{"formula": "příbramite (CuSbSe2)", "sg": "Pnma, orthorhombic", "xc": "r2SCAN+SOC", "remark": "The undoped crystal's own electrons and holes change the coefficient by 10 μV/K or more up to 10¹⁸ per cm³ at 600 K and up to 10²⁰ at 900 K, and the second set's often at heavier doping and lower temperature too. Those values, of which some even have their sign reversed, hang on the gap, and on giving electrons and holes the same relaxation time. r2SCAN usually makes a gap too narrow", "undoped Seebeck coefficient with scattering by density of states (300 K) [μV/K]": -918}